Computed values

r2SCAN meta-GGA gives Cr2V3Se6 (R3, rhombohedral) an atomic volume of 19.1 Å³/atom.

r2SCAN meta-GGA gives CeIrAl (Pnma, orthorhombic) an atomic volume of 19.7 Å³/atom.